DFT results

rev-vdW-DF2 run on a parallel bilayer of GaSe-type InS on SnSe2 sliding from AbC AbbA to AbC BccB stacking, sites lettered from the bottom, anions in capitals, strained to a common lattice (remark: not checked against measurements; sensitive to the choice of valence shells) finished: interlayer binding energy (in AbC AbbA stacking) = 16.80 meV/Å², sliding barrier (out of AbC AbbA stacking) = 22.05 meV per unit cell, sliding barrier per area (out of AbC AbbA stacking) = 1.709 meV/Å², sliding barrier (out of AbC BccB stacking) = 15.55 meV per unit cell, peak interlayer shear stress (out of AbC AbbA stacking) = 372 MPa
r²SCAN+rVV10 run on AbbA-BccB-CaaC-BccB-stacked 4-layer GaSe, stacking listed bottom to top, anions in uppercase (remark: not checked against measurements) finished: interlayer binding energy (per interface) = 15.01 meV/Å², electrostatic potential step (vacuum above minus below) = -17.6 mV, out-of-plane 2D polarization (positive upward) = -0.156 pC/m
optB86b-vdW run on MoSe₂ monolayer on a polar CuBiP₂Se₆ monolayer, commensurate 2×2 on 1×1 cell with the polar layer strained, its dipole moment away from MoSe₂, contact on the side without Cu (remark: not checked against measurements; sensitive to the choice of valence shells) finished: interlayer binding energy = 20.12 meV/Å², interlayer spacing between the facing atomic planes = 3.360 Å
rev-vdW-DF2 run on PtSe₂ monolayer on a polar CuBiP₂S₆ monolayer, √3×√3 on 1×1, 30° twist, polar layer lattice-matched by strain, its polarization P directed toward PtSe₂, contact at its Cu-side surface (remark: not checked against measurements; sensitive to the choice of valence shells) finished: interlayer binding energy = 18.88 meV/Å², interlayer spacing between the facing atomic planes = 2.870 Å
optB86b-vdW run on 5-ML WS₂ with AbA/BaB/AcA/BaB/AbA interlayer registry, stacking listed bottom to top, anions in uppercase (remark: not checked against measurements; this method probably binds layers somewhat too strongly) finished: interlayer binding energy (per interface) = 25.25 meV/Å²
optB86b-vdW run on a bilayer of SnSSe (Se-Sn-S from the bottom) on ZrSe2 sliding from AbC AbC to AbC BcA stacking, sites lettered from the bottom, anions in capitals, strained to a common lattice (remark: not checked against measurements; sensitive to the choice of valence shells) finished: interlayer binding energy (in AbC AbC stacking) = 22.19 meV/Å², sliding barrier (out of AbC AbC stacking) = 26.65 meV per unit cell, sliding barrier per area (out of AbC AbC stacking) = 2.180 meV/Å², sliding barrier (out of AbC BcA stacking) = 6.58 meV per unit cell, peak interlayer shear stress (out of AbC AbC stacking) = 418 MPa
DFT (LDA) run on bilayer of GaSe-type GaInS2 (S-In-Ga-S from the bottom) on PtSe2 sliding from AbC AccA to AbC BaaB stacking, bottom-up stacking notation, uppercase anions, strained into a commensurate 1×1 cell (remark: not checked against measurements; the LDA lacks long-range dispersion) finished: interlayer binding energy (in AbC AccA stacking) = 11.44 meV/Å²
rev-vdW-DF2 run on a bilayer of α-In2Se3-type In2S3 (fourfold side down) sliding from AbBcA BaAcB to AbBcA CbBaC stacking, sites lettered from the bottom, anions in capitals (remark: not checked against measurements; rough, as the gap is nearly or fully closed; a layer's own planes slip at some shifts, so it may keep its form only by symmetry; this method probably binds layers somewhat too strongly) finished: interlayer binding energy (in AbBcA BaAcB stacking) = 16.42 meV/Å²
optB86b-vdW run on MoS₂ (5 layers) in stacking configuration AbA→BcB→CaC→AcA→BaB, stacking listed bottom to top, anions in uppercase (remark: not checked against measurements; this method probably binds layers somewhat too strongly) finished: interlayer binding energy (per interface) = 25.26 meV/Å²
r²SCAN+rVV10 run on ZrSSe (S-Zr-Se from the bottom) on PtSe₂ bilayer sliding from AbC AbC to AbC BcA stacking, bottom-up stacking notation, uppercase anions, strained into a commensurate 1×1 cell (remark: not checked against measurements) finished: interlayer binding energy (in AbC AbC stacking) = 18.42 meV/Å², sliding barrier (out of AbC AbC stacking) = 26.00 meV per unit cell, sliding barrier per area (out of AbC AbC stacking) = 2.182 meV/Å², sliding barrier (out of AbC BcA stacking) = 9.30 meV per unit cell, peak interlayer shear stress (out of AbC AbC stacking) = 467 MPa
rev-vdW-DF2 run on parallel bilayer of CdI2-type ZnCl2 on PtS2 sliding from AbC AbC to AbC BcA stacking, bottom-up stacking notation, uppercase anions, strained into a commensurate 1×1 cell (remark: not checked against measurements; this method probably binds layers somewhat too strongly) finished: interlayer binding energy (in AbC AbC stacking) = 15.17 meV/Å², sliding barrier (out of AbC AbC stacking) = 13.60 meV per unit cell, sliding barrier per area (out of AbC AbC stacking) = 1.248 meV/Å², sliding barrier (out of AbC BcA stacking) = 12.13 meV per unit cell
rev-vdW-DF2 run on SnSSe (S-Sn-Se from the bottom) on SnS₂ bilayer sliding from AbC AbC to AbC BcA stacking, bottom-up stacking notation, uppercase anions, strained into a commensurate 1×1 cell (remark: not checked against measurements; sensitive to the choice of valence shells) finished: interlayer binding energy (in AbC AbC stacking) = 17.50 meV/Å², sliding barrier (out of AbC AbC stacking) = 30.50 meV per unit cell, sliding barrier per area (out of AbC AbC stacking) = 2.552 meV/Å², sliding barrier (out of AbC BcA stacking) = 9.28 meV per unit cell, peak interlayer shear stress (out of AbC AbC stacking) = 514 MPa
optB86b-vdW run on a bilayer of SnSSe (S-Sn-Se from the bottom) on PtSe2 sliding from AbC AbC to AbC BcA stacking, sites lettered from the bottom, anions in capitals, strained to a common lattice (remark: not checked against measurements; sensitive to the choice of valence shells) finished: interlayer binding energy (in AbC AbC stacking) = 22.93 meV/Å², sliding barrier (out of AbC AbC stacking) = 33.16 meV per unit cell, sliding barrier per area (out of AbC AbC stacking) = 2.753 meV/Å², sliding barrier (out of AbC BcA stacking) = 20.82 meV per unit cell, peak interlayer shear stress (out of AbC AbC stacking) = 645 MPa
rev-vdW-DF2 run on 5-layer stack of InSe in AbbA BccB CaaC BccB CaaC stacking, stacking listed bottom to top, anions in uppercase (remark: not checked against measurements; sensitive to the choice of valence shells) finished: interlayer binding energy (per interface) = 15.87 meV/Å²
rev-vdW-DF2 run on a stack of α-In2Se3 (fourfold side down), α-In2Se3 (fourfold side up) and α-In2Se3 (fourfold side down) (bottom to top) in AbBcA BcAaB AbBcA stacking, sites lettered from the bottom, anions in capitals (remark: not checked against measurements; sensitive to the choice of valence shells) finished: interlayer binding energy (per interface) = 16.66 meV/Å²
optB86b-vdW run on PtSSe (S-Pt-Se from the bottom) on PtS₂ bilayer sliding from AbC AbC to AbC BcA stacking, bottom-up stacking notation, uppercase anions, strained into a commensurate 1×1 cell (remark: not checked against measurements; sensitive to the choice of valence shells) finished: interlayer binding energy (in AbC AbC stacking) = 26.91 meV/Å², sliding barrier (out of AbC AbC stacking) = 67.92 meV per unit cell, sliding barrier per area (out of AbC AbC stacking) = 6.113 meV/Å², sliding barrier (out of AbC BcA stacking) = 6.48 meV per unit cell, peak interlayer shear stress (out of AbC AbC stacking) = 1397 MPa
DFT (LDA) run on bilayer of BiTeBr (Te-Bi-Br from the bottom) on BiTeBr (Br-Bi-Te from the bottom) sliding from AcB CbA to AcB AcB stacking, stacking listed bottom to top, anions in uppercase (remark: not checked against measurements; the LDA lacks long-range dispersion) finished: interlayer binding energy (in AcB AcB stacking) = 14.38 meV/Å²
DFT (LDA) run on bilayer of boron phosphide on MoSSe (Se-Mo-S from the bottom) sliding from AbA Ba to AbA Cb stacking, bottom-up stacking notation, uppercase anions, strained into a commensurate 1×1 cell (remark: not checked against measurements; the LDA lacks long-range dispersion) finished: interlayer binding energy (in AbA Cb stacking) = 14.05 meV/Å²
rev-vdW-DF2 run on antiparallel bilayer of MoSi2N4 sliding from AbBcBbA BaAcAaB to AbBcBbA CbBaBbC stacking, stacking listed bottom to top, anions in uppercase (remark: not checked against measurements; this method probably binds layers somewhat too strongly) finished: interlayer binding energy (in AbBcBbA BaAcAaB stacking) = 25.32 meV/Å², sliding barrier (out of AbBcBbA BaAcAaB stacking) = 38.53 meV per unit cell, sliding barrier per area (out of AbBcBbA BaAcAaB stacking) = 5.277 meV/Å², sliding barrier (out of AbBcBbA CbBaBbC stacking) = 0.55 meV per unit cell
optB86b-vdW run on HfSSe (Se-Hf-S from the bottom) on HfS₂ bilayer sliding from AbC AbC to AbC BcA stacking, bottom-up stacking notation, uppercase anions, strained into a commensurate 1×1 cell (remark: not checked against measurements; sensitive to the choice of valence shells) finished: interlayer binding energy (in AbC AbC stacking) = 22.22 meV/Å², sliding barrier (out of AbC AbC stacking) = 29.33 meV per unit cell, sliding barrier per area (out of AbC AbC stacking) = 2.556 meV/Å², sliding barrier (out of AbC BcA stacking) = 3.40 meV per unit cell, peak interlayer shear stress (out of AbC AbC stacking) = 487 MPa
optB86b-vdW run on SnSe₂ monolayer on a polar CuInP₂Se₆ monolayer, cells: √3×√3 on 1×1, rotation: 30°, strained to fit: polar layer, its dipole: away from SnSe₂, its contact side: without Cu (remark: not checked against measurements; sensitive to the choice of valence shells) finished: interlayer binding energy = 20.45 meV/Å², interlayer spacing between the facing atomic planes = 3.020 Å
rev-vdW-DF2 run on WS₂ monolayer on a polar CuBiP₂S₆ monolayer, commensurate 2×2 on 1×1 cell with the polar layer strained, its dipole moment away from WS₂, contact on the side without Cu (remark: not checked against measurements; this method probably binds layers somewhat too strongly) finished: interlayer binding energy = 16.79 meV/Å²
optB86b-vdW run on 5-layer stack of BN in Ab Ca Bc Ca Ac stacking, stacking listed bottom to top, anions in uppercase (remark: not checked against measurements; this method probably binds layers somewhat too strongly) finished: interlayer binding energy (per interface) = 25.49 meV/Å²
optB86b-vdW run on parallel bilayer of GaSe-type AlSe on SnS2 sliding from AbC AbbA to AbC BccB stacking, bottom-up stacking notation, uppercase anions, strained into a commensurate 1×1 cell (remark: not checked against measurements; sensitive to the choice of valence shells) finished: interlayer binding energy (in AbC AbbA stacking) = 19.69 meV/Å², sliding barrier (out of AbC AbbA stacking) = 17.40 meV per unit cell, sliding barrier per area (out of AbC AbbA stacking) = 1.460 meV/Å², sliding barrier (out of AbC BccB stacking) = 14.56 meV per unit cell, peak interlayer shear stress (out of AbC AbbA stacking) = 339 MPa